{"compound": "alpha-Al2O3", "space_group": "R-3c", "system": "Gd on Al's site, neutral, 1e20 defects/cm³, averaged over directions", "method": "PBEsol (partly with r2SCAN force constants) + T-matrix and Boltzmann transport", "remark": "the same calculation in r2SCAN missed its lab check; may not be converged in the phonon mesh", "reduction in lattice thermal conductivity at 300 K [%]": 35, "increase in inverse thermal conductivity at 300 K [m K/kW]": 15}
{"compound": "C", "space_group": "Fd-3m", "system": "Sn on C's site, neutral, 1e20 defects/cm³", "method": "HSE06 (partly with r2SCAN force constants) + T-matrix and Boltzmann transport", "remark": "the same calculation in r2SCAN missed its lab check; from a small supercell, whose images affect the defect strongly", "reduction in lattice thermal conductivity at 300 K [%]": 81, "increase in inverse thermal conductivity at 300 K [m K/kW]": 1.6}
{"compound": "3C-carborundum", "system": "iron interstitial defect (Feᵢ), charge state 0, 2 unpaired spins, defect concentration 1e20 cm⁻³", "method": "PBEsol (partly with r2SCAN force constants) + T-matrix and Boltzmann transport", "remark": "the same calculation in r2SCAN missed its lab check; leaves out scattering by the defect's spin or reorientation; may not be converged in the phonon mesh; from a small supercell, whose images affect the defect strongly; the force constants are rough", "reduction in lattice thermal conductivity at 300 K [%]": 60, "increase in inverse thermal conductivity at 300 K [m K/kW]": 3.2}
{"compound": "zinc-blende GeSi", "system": "tin substituting for germanium (SnGe), ordered cell, neutral defect density 1e20 cm⁻³", "method": "r2SCAN + T-matrix and Boltzmann transport", "remark": "this method missed its lab check; the real, disordered material conducts heat much less well", "reduction in lattice thermal conductivity at 300 K [%]": 44, "increase in inverse thermal conductivity at 300 K [m K/kW]": 6.2}